Simulation summary

formula & space group & theory & gain of a non-collinear order over the lowest collinear one [meV per magnetic atom] & gain of a non-collinear order with the crystal held [meV per magnetic atom] & gain of a non-coplanar order over the lowest flat or collinear one [meV per magnetic atom] & gain of the lowest order found, collinear or not, over the try's own [meV per magnetic atom] & net moment per magnetic atom with spins free to turn [μB] & magnetisation with spins free to turn [T] \\
\hline
W$_2$Mn$_3$Si & P6$_3$/mmc, no. 194 & r2SCAN meta-GGA & 0.0 & 0.0 & 0.0 & 0.0 & 0.00 & 0.00 \\